HSE06 gives Re3Ba5O11 (#71) a calculated lowest direct bandgap of 2.14 eV, a volumetric mass density of 8.37 g/cc and a signed distance to the hull of all other phases (positive above) of 48 meV/atom.